Calculated properties

Task: estimate the DFT (PBEsol) result for the band of the bend of OH bonded to Ge (one mode per cell) at the reacting site after the step H2O(g) → OH* + H* (at the two atoms of one dimer (bare Ge and bare Ge)) on otherwise H-covered Si(001)-2×1 (2.4 nm² cell) (remark: the product may have lower forms).
Answer: harmonic wavenumber 883 cm-1